First-principles data

According to r2SCAN+rVV10, ordered Ga0.5Al0.5BN2 (P3m1) (at 2 GPa) has an electronic DOS in a window of about ±0.2 eV centered on the Fermi energy of 0.333 states/eV per atom. At the r2SCAN+D3(BJ) level, SrBaDySbO6 (F-43m) shows an electronic DOS in a window of about ±0.2 eV centered on the Fermi energy of 0.670 states/eV per atom, a spin polarization near the Fermi level of -100 % and a max. atomic spin moment ms of 4.826 Bohr magnetons. According to PBE+SOC, LaRu3Si2 (P6/mmm) (-1% biaxial strain in the (10-10) plane) has an electronic DOS in a window of about ±0.2 eV centered on the Fermi energy of 0.887 states/eV per atom. At the PBEsol level, L12 HfAl3 shows an electronic DOS in a window of about ±0.2 eV centered on the Fermi energy of 0.447 states/eV per atom, a Hill shear modulus of 68.48 GPa, a Young's modulus (Voigt–Reuss–Hill average) of 170.4 GPa, an elastic stiffness constant C11 of 186.7 GPa, an elastic stiffness constant C12 of 73.04 GPa and an elastic stiffness constant C44 of 77.59 GPa. At the PBE level, TiTaAl6 (Cmmm) (-3% biaxial strain in the (001) plane) shows an electronic DOS in a window of about ±0.2 eV centered on the Fermi energy of 0.300 states/eV per atom. At the LDA level, Sr2ZrNbO6 (I4/m) (-1.2% biaxial strain in the (100) plane) shows an electronic DOS in a window of about ±0.2 eV centered on the Fermi energy of 0.218 states/eV per atom, an energy relative to the unstrained structure of 4.126 meV/atom and a direction-averaged in-plane stress σip (positive for tension) of -4.331 GPa. According to r2SCAN, Ta2NbSi6 (C222) has an electronic DOS in a window of about ±0.2 eV centered on the Fermi energy of 0.333 states/eV per atom. At the PBE level, CdAl2CGe (P3m1) (on the lattice of ZnAl2CGe) shows an electronic DOS in a window of about ±0.2 eV centered on the Fermi energy of 0.472 states/eV per atom. According to LAK, Cd3Bi2 (Pn-3m) (remark: doubtful) has an electronic DOS in a window of about ±0.2 eV centered on the Fermi energy of 0.304 states/eV per atom. At the rSCAN level, GeZnSSe (Pmm2) shows an electronic DOS in a window of about ±0.2 eV centered on the Fermi energy of 0.054 states/eV per atom. According to PBEsol, Nb2Cr2CN (P4mm) (-4.5% uniaxial strain along [100]) has an electronic DOS in a window of about ±0.2 eV centered on the Fermi energy of 0.397 states/eV per atom, an energy relative to the unstrained structure of 33.31 meV/atom and a uniaxial stress (+ tensile, − compressive) of -21.97 GPa. According to r2SCAN, TiWSi4 (F222) has an electronic DOS in a window of about ±0.2 eV centered on the Fermi energy of 0.288 states/eV per atom. At the r2SCAN level, GaAl2 (Cmcm) shows an electronic DOS in a window of about ±0.2 eV centered on the Fermi energy of 0.370 states/eV per atom. At the PBE+D3 level, rock-salt SiC shows an electronic DOS in a window of about ±0.2 eV centered on the Fermi energy of 0.134 states/eV per atom and an energy relative to the P63mc phase of 704.3 meV/atom. At the PBE level, HfIrSi2 (Pmma) shows an electronic DOS in a window of about ±0.2 eV centered on the Fermi energy of 0.549 states/eV per atom. At the r2SCAN+D4 level, fluorite-type AuGa2 shows an electronic DOS in a window of about ±0.2 eV centered on the Fermi energy of 0.287 states/eV per atom, an avg. Fermi velocity vF of 11.65 10⁵ m/s, a Hill shear modulus of 8.01 GPa, a Young's modulus (Voigt–Reuss–Hill average) of 23.33 GPa, an elastic stiffness constant C11 of 101.4 GPa and an elastic stiffness constant C12 of 82.67 GPa.